Calculated properties

- ordered SnS<sub>1.5</sub>Te<sub>0.5</sub> [No. 156]: r2SCAN+rVV10 theoretical density 5.047 g/cm3, mean NN distance 2.650 angstrom, cell parameter a 3.762 angstrom, cell length c 12.38 angstrom, mean first-shell distance at the Sn site 2.604 angstrom
- KMgCuS2 [P2/c], +3% shear strain between [001] and [010]: r²SCAN (remark: without LO-TO splitting) ω<sub>max</sub>(Γ) 415 cm^-1
- MgRb<sub>2</sub>ICl<sub>3</sub> [No. 71]: HSE06+BSE ground-state direct-exciton binding energy 0.746 eV, lowest bright exciton energy 4.529 eV, index of refraction at 589 nm (excitons included) 1.821
- CdGa2O4 [P-42m], +2.4% biaxial strain in the (001) plane, other dimensions held: GGA-PBEsol strain-induced change in total energy 10.25 meV/atom, average in-plane stress (σ<sub>xx</sub> + σ<sub>yy</sub>)/2 (tensile > 0) 4.686 GPa
- CsRbK2Au2Sb2 [Pm, no. 6]: HSE calculated band-gap energy 1.59 eV
- Hf<sub>2</sub>Si<sub>3</sub>C<sub>4</sub>Ge [No. 160], pressure: 6 GPa: PET-OMat-S (machine-learned potential) cell volume per atom 14.0 Å³/atom
- RhMn<sub>4</sub>Ta [No. 216]: r2SCAN+rVV10 (remark: doubtful: the average over energy may be far from the value at the Fermi level itself, and can even change the other way) electronic DOS in a window of about ±0.2 eV centered on the Fermi energy 0.846 states/eV per atom
- CuCa<sub>2</sub>O<sub>2</sub>Cl [No. 166]: r²SCAN (remark: doubtful) effective mass of electrons 1.13 m_e
- MoTa<sub>2</sub>Hf [No. 123]: N12 lowest zone-center optical phonon frequency (negative if imaginary) 88.18 cm^-1
- V2WMo [Fm-3m]: HSE electronic DOS in a window of about ±0.2 eV centered on the Fermi energy 0.674 states/eV per atom, mean magnitude of the group velocity on the Fermi surface 6.612 10⁵ m/s
- Au<sub>2</sub>Nb [No. 139]: MACE-MPA-0 (machine-learned potential) Hill-averaged shear modulus G<sub>H</sub> 43.71 GPa, E<sub>VRH</sub> 120.3 GPa, second-order elastic constant C<sub>11</sub> 202.0 GPa, second-order elastic constant C<sub>12</sub> 134.9 GPa, second-order elastic constant C<sub>13</sub> 145.4 GPa, second-order elastic constant C<sub>33</sub> 206.1 GPa
- Ba<sub>3</sub>As<sub>2</sub>P<sub>4</sub>N<sub>8</sub>O<sub>6</sub> [No. 2], [001] axis strained uniaxially by +1.2%: GGA-PBEsol (remark: without LO-TO splitting) ω<sub>max</sub>(Γ) 1154 cm^-1
- ZnCuSr<sub>2</sub> [No. 160]: OFR2 cell volume per atom 31.8 Å³/atom
- GaRuSr<sub>2</sub> [No. 160], (0001) plane strained biaxially by +0.75%: MS-PBEl cell volume per atom 33.8 Å³/atom
- Y2PdGa [P4/mmm]: GGA-PBEsol B<sub>0</sub> 84 GPa
- Ru<sub>3</sub>TaB [No. 221]: r2SCAN+rVV10 formation energy -0.32 eV/atom
- Au<sub>3</sub>PdTa<sub>2</sub> [No. 99]: MACE-MPA-0 (machine-learned potential) lowest zone-center optical phonon frequency (negative if imaginary) 74.61 cm^-1
- SnCuNi<sub>2</sub> [No. 119]: PET-OMat-S (machine-learned potential) B<sub>0</sub> 145 GPa
- MgZnO2 [P4/mmm]: PET-OMat-S (machine-learned potential) maximum phonon frequency at Γ (simulation cell) 526.9 cm^-1
- Zr<sub>3</sub>SiS [No. 63]: r²SCAN lowest zone-center optical phonon frequency (negative if imaginary) 104.4 cm^-1
- MgSr<sub>2</sub>O<sub>2</sub>ClBr [No. 107]: r²SCAN effective mass of electrons 0.52 m_e
- Mg4SSeTe2 [P3m1, No. 156]: HSE cell volume per atom 28.9 Å³/atom
- Zn<sub>2</sub>Ni<sub>3</sub>CoSc<sub>6</sub> [No. 107]: PET-OMat-S (machine-learned potential) formation energy -0.44 eV/atom
- Ca2Rh3Mg [R-3m]: r2SCAN+D3(BJ) formation energy -0.43 eV/atom
- Zr2InAl [P4/mmm], -0.5% biaxial strain in the (100) plane: r²SCAN (remark: without LO-TO splitting) ω<sub>max</sub>(Γ) 310 cm^-1
- W<sub>2</sub>CGe [No. 160]: r²SCAN theoretical density 14.21 g/cm3, mean NN distance 2.271 angstrom, cell parameter a 3.124 angstrom, cell length c 18.77 angstrom, mean bond length between the W site and its 3 nearest neighbours 2.139 angstrom
- cobalt digermanide (CoGe<sub>2</sub>) [No. 64], (001) plane strained biaxially by -1.5%: GGA-PBEsol (remark: without LO-TO splitting) ω<sub>max</sub>(Γ) 312 cm^-1
- SnGe3Te4 [Pm-3m]: MACE-MPA-0 (machine-learned potential) maximum phonon frequency at Γ (simulation cell) 116.5 cm^-1
- Cu<sub>2</sub>Na<sub>4</sub>RbCsS<sub>4</sub> [No. 65]: BEEF-vdW directionally averaged hole effective mass (harmonic mean) 1.741 m_e, maximum phonon frequency at Γ (simulation cell) 401.1 cm^-1
- PdHf [No. 129]: HSE electronic DOS in a window of about ±0.2 eV centered on the Fermi energy 0.517 states/eV per atom
- CuAl<sub>2</sub>Co [No. 123]: HISS electronic DOS in a window of about ±0.4 eV centered on the Fermi energy 0.183 states/eV per atom, degree of spin polarisation around E<sub>F</sub> -15.45 %, largest local magnetic moment (spin contribution) 1.323 μB
- GaPd<sub>6</sub>Nb [No. 123]: BEEF-vdW formation energy -0.45 eV/atom